Within PBEsol, orthorhombic C₄Si₃Sn in Amm2 (-1.6% uniaxial strain along [100]) is found to have an electron effective mass m* of 0.29 m_0.
Within GLLB-SC, trigonal BGaP₂ in P3m1 (+1.6% biaxial strain in the (0001) plane) is found to have an electron effective mass m* of 0.33 m_0.